According to r2SCAN with HSE06's shift, amorphous Se-Ge-Si (25 at.% Ge and 11 at.% Si, balance Se) (remark: a learned potential made the glass; this method failed a lab check: Tauc gap, between like materials) has a calculated band gap energy by the Tauc method of 1.57 eV. According to r2SCAN with HSE06's shift, amorphous Si-Mg-O (cation ratio Si:Mg = 63:37) (remark: a learned potential made the glass) has a calculated band gap energy by the Tauc method of 6.15 eV and a refractive index (633 nm) of 1.555. According to r2SCAN with HSE06's shift, amorphous Si25Ca16Al2.2O31.8N25 (remark: a learned potential made the glass) has a calculated band gap energy by the Tauc method of 4.92 eV and a refractive index (633 nm) of 1.814. According to r2SCAN with HSE06's shift, amorphous Ge-Sb-Te-Se (32 at.% Sb, 26 at.% Te and 5 at.% Se, balance Ge) (remark: a learned potential made the glass; this method failed a lab check: Tauc gap, between like materials) has a calculated band gap energy by the Tauc method of 0.288 eV. At the r2SCAN with HSE06's shift level, amorphous As-Te-Sb-Sn (32 at.% Te, 9 at.% Sb and 9 at.% Sn, balance As) (remark: a learned potential made the glass; this method failed a lab check: Tauc gap, between like materials) shows a calculated band gap energy by the Tauc method of 0.371 eV. At the r2SCAN with HSE06's shift level, amorphous La22.6Zr15O59.3N3.1 (remark: a learned potential made the glass) shows a calculated band gap energy by the Tauc method of 4.30 eV and a refractive index (633 nm) of 2.134. At the r2SCAN with HSE06's shift level, amorphous Hf-Nb-Ti-La-O (cation ratio Hf:Nb:Ti:La = 30:27:23:20) (remark: a learned potential made the glass) shows a calculated band gap energy by the Tauc method of 4.35 eV and a refractive index (633 nm) of 2.154. According to r2SCAN with HSE06's shift, amorphous Si-Al-Y-O (cation ratio Si:Al:Y = 53:34:13) (remark: a learned potential made the glass) has a calculated band gap energy by the Tauc method of 6.56 eV and a refractive index (633 nm) of 1.593. According to r2SCAN with HSE06's shift, amorphous Ti69Bi31 oxide (remark: a learned potential made the glass) has a calculated band gap energy by the Tauc method of 3.71 eV and a refractive index (633 nm) of 2.432. At the r2SCAN with HSE06's shift level, amorphous Hf40Ta29Si16Zr15 oxide (remark: a learned potential made the glass) shows a calculated band gap energy by the Tauc method of 4.95 eV and a refractive index (633 nm) of 2.028. According to r2SCAN with HSE06's shift, amorphous As48Ge20Te32 (remark: a learned potential made the glass; this method failed a lab check: Tauc gap, between like materials) has a calculated band gap energy by the Tauc method of 0.706 eV. According to r2SCAN with HSE06's shift, amorphous Si21.7Al10.3Y6.1O49.5N12.4 (remark: a learned potential made the glass) has a calculated band gap energy by the Tauc method of 5.40 eV and a refractive index (633 nm) of 1.746. According to r2SCAN with HSE06's shift, amorphous Te-S-Si-Ge (35 at.% S, 15 at.% Si and 5 at.% Ge, balance Te) (remark: a learned potential made the glass; this method failed a lab check: Tauc gap, between like materials) has a calculated band gap energy by the Tauc method of 0.799 eV. At the r2SCAN with HSE06's shift level, amorphous Al70Si30 oxide (remark: a learned potential made the glass) shows a calculated band gap energy by the Tauc method of 5.92 eV and a refractive index (633 nm) of 1.633. According to r2SCAN with HSE06's shift, amorphous Si27.1Al13.4O29.7N29.7 (remark: a learned potential made the glass) has a calculated band gap energy by the Tauc method of 5.15 eV and a refractive index (633 nm) of 1.816. According to r2SCAN with HSE06's shift, amorphous Si28.2Y12.1O30.5N29.3 (remark: a learned potential made the glass) has a calculated band gap energy by the Tauc method of 4.54 eV and a refractive index (633 nm) of 1.920.